NaAu3MnTe4 (P-43m, #215) / rMS-RPBEl / formation enthalpy -0.25 eV per atom
Cr2Ru3Al (P4/mmm, #123) / BEEF-vdW (remark: doubtful: it includes the strain energy of another functional's geometry) / formation enthalpy -0.15 eV per atom
Co5Ga3 (Cmmm, #65) / MS0 (remark: doubtful: it includes the strain energy of another functional's geometry) / formation enthalpy -0.35 eV per atom
CsTl2NbTe4 (I-42m, #121) / PBEsol / formation enthalpy -0.42 eV per atom
Ti3Ru3GeSi2 (P-62m, #189) / r2SCAN / formation enthalpy -0.79 eV per atom
Hf2Ni4ZnGa (P312, #149) / PET-OMat-S (machine-learned potential) / formation enthalpy -0.52 eV per atom
TaMoSi2C4 (P3m1, #156), 10% unlike-species pairs, P3m1 ordering / r2SCAN / formation enthalpy 0.03 eV per atom
ScTi3Bi2P2 (P-6m2, #187), 28% unlike-species pairs, P3m1 ordering / r2SCAN+SOC (remark: doubtful: a label or description may not fit the structure that was computed) / formation enthalpy -0.93 eV per atom